Q: What does rev-vdW-DF2 give for the reaction Ir(EtCp)(chd)* → Ir(cyclo[CH2CHCHCHCHCH])(EtCp)* + H* on Ir(211) precovered with 7.7 CO per nm² (1.82 nm² cell, chd: 1,3-cyclohexadiene) (remark: this method missed its lab check on clean surfaces' barriers; the clean surface's value is doubtful)?
A: The energy of the transition state less that on the clean surface, both relative to the gas is 2.90 eV.

Task: estimate the RPBE//rev-vdW-DF2 result for the reaction Pt(Cp)* → Pt(cyclo[CCHCHCHCH])* + H* on Pt(111) (remark: the barrier may be too low, as DFT didn't follow the whole path).
Answer: activation barrier from the adsorbed reactant 1.44 eV